DFT results

LAK on r2SCAN geometries gives an O atom (bonded to 1 In, 2 Ga and 1 Zn; 3.12 Å from the defect) at an O vacancy holding one H (charge +1; as H on metal; the missing O was bonded to 1 In and 3 Ga; nearest metals Ga at 2.0 Å, Ga at 2.3 Å, Ga at 2.4 Å, In at 2.5 Å and Ga at 3.7 Å) in InGaZnO4 in the amorphous phase (remark: such values missed their lab check; a learned potential made the glass) a quadrupole coupling C_Q of ¹⁷O of 2.29 MHz.